First-principles data

enargite-type Cu3PSe4 | r2SCAN | κL along the highest-κ direction at room temperature (r2SCAN, BTE) 3.43 W m⁻¹ K⁻¹
Cd7 Hg1 Te8 (F-43m) | r2SCAN+rVV10 | magnetic moment 0.0 μ_B/atom
Os1 Te2 Th3 (Pnma) | HSE06 | formation energy per atom -1.1 eV/atom
Mg1 O9 Sr3 Ta2 (P-3m1) | ensemble Monte Carlo (on r2SCAN's valleys corrected by HSE06) (remark: with imaginary phonons left out) | electron peak velocity v_peak 1.28 10⁷ cm/s | E-field to attain 90% of max. electron velocity 1100 kV/cm | MC-simulated electron mobility μn along the applied field 44 cm² V⁻¹ s⁻¹ | average carrier energy for electrons under a 300 kV/cm applied field 0.065 eV | mean electron velocity over the first 50 nm of travel (E = 300 kV/cm) 0.732 10⁷ cm/s | drift velocity of electrons in an electric field of 300 kV/cm 0.75 10⁷ cm/s
K1 Nb3 O8 (Pmmn) | HSE06 | formation energy per atom -2.7 eV/atom
Ga1 Pt1 Sr2 (R3m) | r2SCAN | shear modulus G 7 GPa | modulus of elasticity in tension 20 GPa
Cu1 Hf1 Ir1 (Cmcm) | r2SCAN | magnetic moment 0.0 μ_B/atom
AgZn2InTe4 (I-42m) | HSE06 with spin-orbit coupling where it matters, over all directions | electron effective mass m* 0.11 m_e
As2 Te4 Zr5 (R-3m) | derived from Eliashberg theory (on r2SCAN's linear response, with PBEsol's spin-orbit correction) | thermodynamic critical field μ₀H_c(T = 0 K) 1 mT
Al1 Ge1 Se1 (R-3m) | G0W0 with spin-orbit coupling | calculated band gap Eg 1.6 eV
Mg2HgTe3 (Imm2), temperature: 300, mass of: Hg, mass: 24.3 | Boltzmann equation in r2SCAN+rVV10, with Hg's mass set to 24.3 | directionally averaged κL at room temperature from the r2SCAN phonon BTE with one element's mass altered 3.93 W m⁻¹ K⁻¹ | largest eigenvalue of κ_lat (r2SCAN, phonon BTE, T = 300 K, one element's mass altered) 4.39 W m⁻¹ K⁻¹ | lowest directional κL at room temperature (r2SCAN, phonon BTE, mass of one element altered) 3.54 W m⁻¹ K⁻¹ | ratio of κph along the most conductive direction to that along the least conductive at room temperature with one element assigned a different mass (Boltzmann transport, r²SCAN meta-GGA) 1.24 | isotopically pure average lattice thermal conductivity at room temperature (r2SCAN, BTE, one element's mass changed) 3.99 W m⁻¹ K⁻¹ | mean relative phonon linewidth at room temperature (BTE, r2SCAN, one element's mass changed) 3.04 %
Bi1 Sb1 Se2 Te1 (R3m) | r2SCAN+rVV10 | formation energy per atom -0.3 eV/atom
Bi3AlO6 (Cmc21) | r2SCANh | calculated band gap Eg 3.8 eV
As2 Ca2 Mg2 O1 (C2/m) | G0W0@r2SCAN | onset energy of fast electron-initiated impact ionization (G0W0) 5.26 eV | calculated Eg (G0W0, as used in the ionization rates) 2.55 eV | hole energy at the onset of rapid impact ionization from G₀W₀ 9.8 eV | G0W0 quasiparticle lifetime of electrons 15 eV above the conduction band minimum 0.40 fs
C1 Te1 Y3 (Cmcm) | r2SCAN (remark: the magnetic order is undecided) | largest site-resolved magnetic moment 0.04 Bohr magnetons | volume magnetization μ0M 0.05 T | abs(P(EF)) 7 %
Ga1 Nb12 Sn3 (Pmmm) | r2SCAN | formation energy per atom -0.2 eV/atom
C6 Ta1 Zr5 (C2/m) | r2SCAN | intraband plasma energy at the r2SCAN level 4.46 eV | r2SCAN resistivity of a square wire of width 8 nm at room temperature 41.8 μΩ cm | phonon-limited resistivity at 77 K from the Ziman formula (r2SCAN) 1.33 μΩ cm | Drude relaxation time at room temperature (r2SCAN) 14.0 fs | temperature coefficient of resistivity (TCR) due to electron-phonon scattering at room temperature, calculated with r2SCAN 0.491 % per K | resistivity anisotropy ρ_max/ρ_min (r2SCAN) 1.07
O10 Sc2 Se3 (P2_1/c), gap: own, wavelength: 266, thickness: 500 | r2SCAN | calculated absorption onset offset E_onset − Eg 0.09 eV | calculated Kane energy parameter of the lowest vertical band-to-band transition 0.03 eV | index of refraction at 266 nm 2.04 | birefringence (λ = 266 nm) 0.226
Ir3 Mg1 (P6_3/mmc) | r2SCAN | shear modulus G 73 GPa | modulus of elasticity in tension 199 GPa
In2AsP (P-4m2), (111) surface | r2SCAN | γ_surf 0.8 J m⁻²
La10 O3 Si8 (P6/mmm) | r2SCAN | incompressibility 84 GPa
hexagonal Al4SiC4 | r2SCAN | κL along the highest-κ direction at room temperature (r2SCAN, BTE) 32.34 W m⁻¹ K⁻¹ | lattice thermal conductivity enhancement on isotopic purification at room temperature (r2SCAN) 0.84 %
Tl3AsSe3 (R3m), (01-12) surface | r2SCAN+rVV10 | γ_surf 0.3 J m⁻²
Ag1 Sc1 Se2 (P2_12_12_1) | HSE06 | calculated lowest direct bandgap 1.73 eV | theoretical density 5.75 g/cc | energy relative to the most stable decomposition products 22 meV atom⁻¹ [measured: density 5.33 g/cm³ (orthorhombic, AgErSe2 type, X-ray density)]